* ordered Ga0.875Al0.125As in F-43m, substitutional Er on the Al site, chemically ordered alloy: DD-RSH-CAM distance from the Er atom to its nearest neighbour, As (charge 0) 2.68 Å, displacement of the Er atom from the lattice site (charge 0) 0.12 Å